Calculated properties

CuC3NH4I in P-1, #2, two-dimensional (2D) nanosheet, 1 layer; HISS; computed lowest direct bandgap 2.693 eV
Zr4Co7Ge6 in Im-3m, neutral Zr-on-Co antisite (6-fold site), 34-atom cell, from the pure elements; PBEsol; E_form 1.2 eV
K4ThO4 in C2/m, #12; PBEsol; lowest zone-center optical phonon frequency (negative if imaginary) 94.91 cm^-1
SnSe5 in C2/m, #12, two-dimensional (2D) nanosheet, 2 layers; r2SCAN+D3(BJ); E_vac − E_CBM 5.2 eV
Ga3Al3B2P8 in R3m, #160, Se replacing P (site 1 of 8), 1 in 24; r2SCAN+D3(BJ); computed ε(lowest unoccupied) − ε(highest occupied) 0.000 eV
In6HgTe4 in P-1, #2, (110) slab, 8.1 Å film; MS-PBEl; E_vac − E_CBM 3.9 eV
SrScAs in P4/nmm, #129, neutral As-site vacancy, 48-atom cell; PBEsol; density of states within about 0.4 eV of the Fermi energy 0.974 states/eV per atom
Mo3VS6Se2 in Imm2; rev-vdW-DF2 (remark: doubtful); density of states within about 0.4 eV of the Fermi energy 0.315 states/eV per atom
Sc3MoN4 in P2/c, (010) surface, 12.4 Å film; PBEsol; density of states within about 0.2 eV of the Fermi energy 0.134 states/eV per atom
Bi4S3Se3 in Pmc2_1, #26, (110) slab, 7.8 Å film; LDA (remark: doubtful: it includes the strain energy of another functional's geometry); surface energy γ 0.5 J/m²
CuGa2Te4 in P-42m, #111, Bi replacing Te, 1 in 16; r2SCAN; lattice parameter a 5.754 angstrom; unit cell dimension c 6.314 angstrom; average nearest-neighbor distance at the 3-coordinate dopant site 2.752 angstrom; relative change in volume per atom 1.095 %
LiInSe2 in R-3m, #166, (11-20) slab, 11.7 Å film; HSE06; ionization potential (IP) 6.0 eV
Sc3Ru2Ir in P4/mmm, #123; PBEsol; volume per atom 16 Å³/atom
Zn2Y3InGe2N8 in C2, #5; PBEsol; volume per atom 14 Å³/atom
MgMn2P2O8F2 in P1, #1, neutral P-site vacancy (site 2 of 2), 30-atom cell; PBEsol+DMFT; largest long-lived d-shell local moment in the paramagnetic state 3.948 μB; maximum short-time (τ = 0) d-shell moment 4.034 μB
MgBe2S3 in Cc, (010) surface, 10.9 Å film; LAK; computed lowest direct bandgap 4.256 eV